{"formula": "HfO2", "sg": "Pca21", "case": "F on O's site next to Ti on Hf's site, charge 0, spin 1/2, on the O site with 3 Hf at a mean 2.10 Å, about C1 symmetry, nucleus: Hf with 7 O at 2.04 to 2.24 Å, 3.9 Å from the atom with the most spin", "xc": "r2SCAN on HSE06 geometries", "remark": "hardly checked against measurements for such a metal; the electron may be partly the host's own; the isotropic part lacks core polarization", "Hf-177 isotropic HFCC [MHz]": 4.21, "¹⁷⁷Hf anisotropic hyperfine parameter b (A∥ = a + 2b) [MHz]": 0.29}
{"formula": "ordered Hf0.5Zr0.5O2", "sg": "Pc", "case": "V_O-La_Zr, polar orthorhombic phase, Hf and Zr in alternate (001) planes, charge 0, spin 1/2, on the O site with 1 Hf and 2 Zr at a mean 2.11 Å, about C1 symmetry, nucleus: Hf with 7 O at 2.03 to 2.26 Å, 3.51 Å from the atom with the most spin", "xc": "HSE06", "remark": "the isotropic part lacks core polarization", "Hf-177 isotropic HFCC [MHz]": 21.8, "¹⁷⁷Hf anisotropic hyperfine parameter b (A∥ = a + 2b) [MHz]": 0.69}